crystal  symmetry  theory  result
L12 LaPb3  Pm-3m  r2SCAN  average energy of a set of vacancies 0.53 eV
hexagonal YGaO3  P63cm  G₀W₀@r²SCAN, before the exciton  calculated G0W0 band gap without excitonic effects 5.37 eV